{"formula": "GeSiH6Br2", "sg": "Pc", "xc": "r²SCAN+D4", "ΔHf [eV/atom]": -0.2}
{"formula": "MgMnTc2O6", "sg": "R3", "xc": "r²SCAN+U", "ΔHf [eV/atom]": -2.1}
{"formula": "lithium lutetium oxide LiLuO2", "sg": "#166", "xc": "r2SCAN", "ΔHf [eV/atom]": -3.1}
{"formula": "Li2Cd(CO3)2", "sg": "R-3", "xc": "r²SCAN+D4", "ΔHf [eV/atom]": -1.8}